* bare Pnma-NiSi(010) (b < a, c), reaction HfCl4 → HfCl3* + Cl* (with further changes of bonds), 1.13 nm² slab cell, gas phase at 10 Pa: transition-state theory on rev-vdW-DF2//r2SCAN+rVV10 (remark: this method missed its lab check on sticking probabilities; includes a rearrangement of the surface; other bonds change too; the product can fall back, so it assumes a further step that takes 1 s; the product is barely a minimum; the slab has a lower form) log10 of the net turnover frequency in s⁻¹ at 150 °C, neglecting competing reactions -3.4, log10 of the net turnover frequency in s⁻¹ at 250 °C, neglecting competing reactions -2.6, log10 of the net turnover frequency in s⁻¹ at 350 °C, neglecting competing reactions -3.3, log10 of the net turnover frequency in s⁻¹ at 450 °C, neglecting competing reactions -4.6
* bare TiN(100), reaction MoO2Cl2 → MoO2Cl* + Cl* at a full inhibitor layer of ethanethiol (bound by EtSH → C2H5S* + ½ H2; 5.0 per nm²), less one molecule per cell,, 1.78 nm² cell, gas at 10 Pa: transition-state theory on r2SCAN+rVV10 (remark: not checked against measurements; from a constrained structure, not a true saddle; its electronic state is in doubt; other bonds change too; the inhibitors move aside, over an unknown barrier; the product can fall back, so it assumes a further step that takes 1 s; with estimated vibrations) log10 of the net turnover frequency in s⁻¹ at 250 °C, neglecting competing reactions -0.6, log10 of the net turnover frequency in s⁻¹ at 400 °C, neglecting competing reactions -0.3, log10 of the net turnover frequency in s⁻¹ at 550 °C, neglecting competing reactions 0.0
* a-Si3N4 with 4.3 NH2/nm² and 4.3 NH/nm², reaction [C5H7O2]* + HfCp(NMe2)3 → NMe2* + [C5H7O2]Hf(C5H5)(NMe2)2 (HfCp(NMe2)3 = (cyclopentadienyl)tris(dimethylamido)hafnium) at a full inhibitor layer of acetylacetone (enol) (bound by Hacac + NH2* → C5H7O2* + NH3; 3.4 per nm²), 1.16 nm² slab cell, gas phase at 10 Pa: transition-state theory on r2SCAN+rVV10 (remark: not checked against measurements; a structure isn't fully relaxed; from a constrained structure, not a true saddle; its edge-sharing tetrahedra may be unusually reactive; one patch of a glass that a learned potential made; other bonds change too; the final products' energy is unknown; the slab has a lower form; with estimated vibrations) log10 of the net turnover frequency in s⁻¹ at 150 °C, neglecting competing reactions -60.1, log10 of the net turnover frequency in s⁻¹ at 250 °C, neglecting competing reactions -49.4, log10 of the net turnover frequency in s⁻¹ at 350 °C, neglecting competing reactions -42.2
* pristine Cu(111), reaction hexyne → C6H9* + H* (by C-H scission; hexyne = 3-hexyne), 0.88 nm² slab cell, gas phase at 10 Pa: transition-state theory on r2SCAN+rVV10 (remark: this method missed its lab check on sticking probabilities; assumes that the H is carried off) log10 of the net turnover frequency in s⁻¹ at 150 °C, neglecting competing reactions 1.2, log10 of the net turnover frequency in s⁻¹ at 250 °C, neglecting competing reactions 3.5, log10 of the net turnover frequency in s⁻¹ at 350 °C, neglecting competing reactions 4.3, log10 of the net turnover frequency in s⁻¹ at 450 °C, neglecting competing reactions 4.3
* pristine Ru(0001), reaction [C8H10N]* + Ru(EtCp)2 → EtCp* + [C8H10N]Ru(EtCp)* (Ru(EtCp)2 = bis(ethylcyclopentadienyl)ruthenium) at a full inhibitor layer of N,N-dimethylaniline (bound by PhNMe2 → C8H10N* + ½ H2; 1.9 per nm²), 1.57 nm² slab cell, gas phase at 10 Pa: transition-state theory on optB88-vdW//r2SCAN+rVV10 (remark: not checked against measurements; a structure isn't fully relaxed; from a constrained structure, not a true saddle; the final products' energy is unknown; with estimated vibrations) log10 of the net turnover frequency in s⁻¹ at 150 °C, neglecting competing reactions -67.0, log10 of the net turnover frequency in s⁻¹ at 250 °C, neglecting competing reactions -54.5, log10 of the net turnover frequency in s⁻¹ at 350 °C, neglecting competing reactions -46.0
* amorphous Al2O3 with 7.2 OH per nm², reaction O-H* + MoO2Cl2 → O-MoO2Cl* + HCl at a full inhibitor layer of butylamine (bound by BuNH2 + OH* → C4H10N* + H2O; 3.6 per nm²), 1.11 nm² cell, gas at 10 Pa: transition-state theory on rev-vdW-DF2//r2SCAN+rVV10 (remark: not checked against measurements; an unconfirmed saddle; one patch of a glass that a learned potential made; the separated products may be too high; the slab has a lower form; with estimated vibrations) log10 of the net turnover frequency in s⁻¹ at 250 °C, neglecting competing reactions 0.7, log10 of the net turnover frequency in s⁻¹ at 400 °C, neglecting competing reactions 0.4, log10 of the net turnover frequency in s⁻¹ at 550 °C, neglecting competing reactions 0.2
* Si(100)-(2×1):H with one H per dimer atom, reaction Si-H* + Mo(NMe2)4 → Si-NMe2* + MoH(NMe2)3 (Mo(NMe2)4 = tetrakis(dimethylamido)molybdenum), 1.18 nm² slab cell, gas phase at 10 Pa: transition-state theory on optB88-vdW//r2SCAN+rVV10 (remark: r2SCAN+rVV10 missed its lab check on sticking probabilities; an electron probably moves on adsorption; from a constrained structure, not a true saddle; with estimated vibrations) log10 of the net turnover frequency in s⁻¹ at 150 °C, neglecting competing reactions -2.6, log10 of the net turnover frequency in s⁻¹ at 250 °C, neglecting competing reactions -2.3, log10 of the net turnover frequency in s⁻¹ at 350 °C, neglecting competing reactions -2.1, log10 of the net turnover frequency in s⁻¹ at 450 °C, neglecting competing reactions -1.9
* methylated amorphous SiO2 (a model of SiOCH), with 2.8 Si-CH3 and 1.4 OH per nm², reaction O-H* + Ru(tmm)(CO)3 → O-Ru(CO)3(tmm·H)* (Ru(tmm)(CO)3 = tricarbonyl(trimethylenemethane)ruthenium) at a full inhibitor layer of methanesulfonic acid (bound by MeSO3H + OH* → CH3SO3* + H2O; 0.7 per nm²), 1.45 nm² cell, gas at 10 Pa: transition-state theory on ωB97M-V//r2SCAN+rVV10 (remark: not checked against measurements; one patch of a glass that a learned potential made; the product can fall back, so it assumes a further step that takes 1 s; the slab may have a lower form; with estimated vibrations) log10 of the net turnover frequency in s⁻¹ at 150 °C, neglecting competing reactions -26.3, log10 of the net turnover frequency in s⁻¹ at 250 °C, neglecting competing reactions -22.7, log10 of the net turnover frequency in s⁻¹ at 350 °C, neglecting competing reactions -21.3
* bare Mo(110), reaction MoCl5 → MoCl4* + Cl* at a full inhibitor layer of thiophene (bound by thiophene → C4H4S*; 2.6 per nm²), less one molecule per cell,, 1.54 nm² cell, gas at 10 Pa: transition-state theory on r2SCAN+rVV10 (remark: not checked against measurements; an upper limit; with estimated vibrations) log10 of the net turnover frequency in s⁻¹ at 250 °C, neglecting competing reactions 4.1, log10 of the net turnover frequency in s⁻¹ at 400 °C, neglecting competing reactions 4.1, log10 of the net turnover frequency in s⁻¹ at 550 °C, neglecting competing reactions 4.0
* pristine Co(0001), reaction Ru(EtCp)2 → Ru(EtCp)* + EtCp* (Ru(EtCp)2 = bis(ethylcyclopentadienyl)ruthenium) at a full inhibitor layer of 3-hexyne (bound by hexyne → C6H9* + ½ H2; 3.4 per nm²), less one molecule per cell,, 1.47 nm² slab cell, gas phase at 10 Pa: transition-state theory on r2SCAN+rVV10 (remark: not checked against measurements; from a constrained structure, not a true saddle; the final products' energy is unknown; with estimated vibrations) log10 of the net turnover frequency in s⁻¹ at 150 °C, neglecting competing reactions -25.5, log10 of the net turnover frequency in s⁻¹ at 250 °C, neglecting competing reactions -20.8, log10 of the net turnover frequency in s⁻¹ at 350 °C, neglecting competing reactions -17.7
* amorphous HfO2 with 6.7×10¹⁴ OH/cm², reaction [C2H5O]* + Ru(EtCp)2 → EtCp* + [C2H5O]Ru(EtCp) (Ru(EtCp)2 = bis(ethylcyclopentadienyl)ruthenium) at a full inhibitor layer of ethanol (bound by EtOH + OH* → C2H5O* + H2O; 5.9 per nm²), 1.19 nm² slab cell, gas phase at 10 Pa: transition-state theory on ωB97M-V//r2SCAN+rVV10 (remark: not checked against measurements; an inhibitor lifts off the surface, over an unknown barrier; from a constrained structure, not a true saddle; one patch of a glass that a learned potential made; the final products' energy is unknown; with estimated vibrations) log10 of the net turnover frequency in s⁻¹ at 150 °C, neglecting competing reactions -54.1, log10 of the net turnover frequency in s⁻¹ at 250 °C, neglecting competing reactions -44.1, log10 of the net turnover frequency in s⁻¹ at 350 °C, neglecting competing reactions -37.3
* amorphous TiO2 with 4.1 OH per nm², reaction MoF6 → MoF5* + F*, 1.46 nm² cell, gas at 10 Pa: transition-state theory on r2SCAN+rVV10 (remark: this method missed its lab check on sticking probabilities; a lower path may exist; one patch of a glass that a learned potential made; the product can fall back, so it assumes a further step that takes 1 s) log10 of the net turnover frequency in s⁻¹ at 150 °C, neglecting competing reactions 2.2, log10 of the net turnover frequency in s⁻¹ at 250 °C, neglecting competing reactions -0.6, log10 of the net turnover frequency in s⁻¹ at 350 °C, neglecting competing reactions -2.5, log10 of the net turnover frequency in s⁻¹ at 450 °C, neglecting competing reactions -3.8